DFT results

| formula | symmetry | system | method | remark | result |
|---|---|---|---|---|---|
| perovskite SrTiO3 | - | (110) film clamped to the lattice of SrVO3, space group Imm2 | HSE06 on r2SCAN+rVV10 geometries | not checked against measurements | computed band gap 3.50 eV |
| Al8Mo3 intermetallic | C2/m | unit cell angle β = 101° | PBEsol + defect scattering theory | not checked against measurements; this defect holds the excess only below a site fraction of about 2e-11 at 400 °C; only the initial slope, as a whole at.% may add far less; may not be converged with the cell's size | residual resistivity per at.% of excess Al (dilute limit, with Mo vacancy as the compensating defect, at the 2a Mo site) 289 μΩ cm |
| reaction MoCp(CO)2(NO)* → MoCp(CO)(NO)* + CO* on Mo(110) precovered with 1.1 (Cp) per nm² | - | supercell area of 1.75 nm² | r2SCAN+rVV10//rev-vdW-DF2 | the same calculation in rev-vdW-DF2 missed its lab check on clean surfaces' barriers; it may split as it lands; the barrier may be too high, as the path starts above the reactants' lowest state | activation barrier from the adsorbed reactant 0.78 eV |
| aqueous cleavage of the Si-C bond of Si(OH)3-CH2OH (a cluster model of a low-k film, as made or after a plasma) by HF | - | 3 additional explicit water molecules, 1 M etchant, associative pathway, not the lowest path found | PBE0-D3(BJ)/SMD//B3LYP-D4 | this method missed its lab check | Gibbs energy barrier at 25 °C (largest rise from the reactants or any minimum reached first) 153.9 kJ/mol |
| β-Si3N4 | P63/m | H_i–Si_N pair, charge -1, spin 1/2, on the N site with 3 Si at a mean 1.74 Å, about C1 symmetry, nucleus: Si with 3 N at 1.77 to 1.78 Å and 1 Si at 2.22 Å, 2.22 Å from the atom with the most spin | HSE06 | this charge is never the stable one; the isotropic part lacks core polarization | principal ²⁹Si hyperfine value (smallest in size) -366 MHz; principal ²⁹Si hyperfine value (middle in size) -371 MHz; principal ²⁹Si hyperfine value (largest in size) -426 MHz |
| amorphous InGaZnO4 | - | In atom (bonded to 6 O; 3.65 Å from the defect) at an O vacancy (charge 0; the missing O was bonded to 2 In and 1 Ga; nearest metals Ga at 1.7 Å, In at 1.9 Å, In at 2.7 Å, In at 3.5 Å and In at 3.6 Å) | HSE06 on r2SCAN geometries | such values missed their lab check, which had only other elements; a learned potential made the glass | quadrupole coupling C_Q of ¹¹⁵In 146 MHz |
| AlBrCl2 adsorbed on the (110) facet of Al3Ta with Al as the terminating layer | - | - | detailed balance with unit sticking on r2SCAN+rVV10//rev-vdW-DF2 | the same calculation in rev-vdW-DF2 missed its lab check on binding energies | log10 of the desorption rate constant in s⁻¹ (200 °C) -8.5; log10 of the desorption rate constant in s⁻¹ (300 °C) -4.1; log10 of the desorption rate constant in s⁻¹ (400 °C) -1.0 |
| monoclinic HfO2 | P21/c | Co_Hf, N↑ − N↓ equivalent to 4 μB at q = -1 and 3 μB at q = -2 | HISS | such barriers missed their lab check, and real ones can be far lower | Marcus capture barrier (electron capture at charge -1) 2.20 eV |
| adsorbed HfCl4 on the NH-terminated TiN(111) surface, with NH groups occupying all of the next N positions | - | adsorbed as the whole molecule, 1.08 per square nanometre | rev-vdW-DF2 | an idealized termination | shortest bond from adsorbate Hf to surface N 2.29 Å |
| ZnSe (zinc selenide) | - | relaxation time approximation (RTA), T = 300 K | PBEsol (partly with r2SCAN force constants) + Boltzmann transport (3- and 4-phonon and isotope scattering) | - | phonon frequency (below which 10% of the heat is carried) 0.46 THz; phonon frequency (below which 50% of the heat is carried) 1.3 THz; phonon frequency (below which 90% of the heat is carried) 3.0 THz |
| an N vacancy near the interface of amorphous Al2O3 on amorphous Si3N4 | - | 0.2 Å into the amorphous Si3N4 from interface 2, at a site bonded to 2 Al + 2 Si | r2SCAN | one site in one model; the same calculation in HSE06 missed its lab check | transition level above valence band of amorphous Si3N4 (0/-1) 1.71 eV |
| a-In-Zn-O (cation ratio In:Zn = 1:1) | - | In atom (bonded to 6 O at 2.13 to 2.50 Å), no defects, quench #1 | r2SCAN with semicore states | such values missed their lab check, which had only other elements; a learned potential made the glass | quadrupole coupling C_Q of ¹¹⁵In -134 MHz |